Within Boltzmann equation in PET-MAD, on a structure that the potential relaxed and DFT didn't, hexagonal Ga4O3N2 (P63/mmc, #194) (temperature: 300) is found to have a coherence fraction κ_C/κ_L at 300 K (MLIP, BTE) of 4.38 %, a four-phonon scattering fraction for heat-carrying phonons at 300 K (BTE, MLIP) of 7.2 %, a thermal-conductivity-weighted median phonon mean free path at 300 K from the BTE with a machine-learning interatomic potential of 17.6 nm, an a-axis lattice thermal conductivity at 300 K (BTE, machine-learned potential) of 10.66 W/(m·K), a phononic thermal conductivity κ_ph parallel to the crystallographic b axis at 300 K from the BTE with a machine learning potential (MLP) of 10.66 W/(m·K) and a lattice thermal conductivity κ_L in the c direction at 300 K from the phonon BTE with a machine learning interatomic potential of 6.64 W/(m·K).
Within r²SCAN+U, monoclinic Mo2BiLu3O12 (P2/c, #13) (temperature: 300) is found to have a κ_L along c at 300 K (r2SCAN+U, phonon BTE) of 2.87 W/(m·K).
Within r²SCANh, monoclinic SnInLiGeN4 (Pc, #7) is found to have a theoretical bandgap energy of 2.3 eV.
Within r²SCAN, for the best-conducting or the mean polarisation, Cs2LiCu5Se6 (Pmn21) is found to have a lowest plasmon energy for the most conductive or the average polarisation of 1.98 eV.
cubic AlCu7 (Fm-3m, #225) was studied in DFT-r2SCAN, where its mass density equals 8.32 g/cm^3, its decomposition energy (negative if stable) equals 9 meV per atom, its cohesive energy equals 3.95 eV atom⁻¹ and its density of states at the Fermi energy equals 0.25 per eV per atom.
rhombohedral W2B3 (R-3m, #166) was studied in r²SCAN+rVV10, where its mass density equals 13.11 g/cm^3, its cohesive energy equals 7.43 eV atom⁻¹ and its density of states at the Fermi energy equals 0.334 per eV per atom.
Within DFT-HSE06, orthorhombic CuB6Se2 (Aea2, #41) is found to have a theoretical lowest direct bandgap of 1.73 eV.
Within DFT-r2SCAN, tetragonal MgDy2Si2 (P4/mbm, #127) (remark: 4f moments left out) is found to have a net magnetic moment μ of 0.0 μ_B/atom.